Computed values

tetragonal Ba2Sc2O5 (space group P4/mmm), at 6 gigapascals by revPBE0 => theoretical smallest direct gap 3.864 eV
rhombohedral RbAuF6 (space group R-3m) by DFT-HSE06 (remark: doubtful: two programs disagree under PBEsol) => theoretical smallest direct gap 4.529 eV, hole mass (harmonic mean over directions) 4.365 m_e